First-principles data

compound	symmetry	case	theory	remark	highest phonon wavenumber at q = 0 (without LO–TO splitting) [1/cm]
Ga4PAs3	Amm2	-3% biaxial strain in the (001) plane	DFT (PBEsol)	without LO-TO splitting	355
silver gold chloride AgAuCl$_{2}$	R$\bar{3}$m	-	PET-MAD-S 1.6 (machine-learned potential)	without LO-TO splitting	192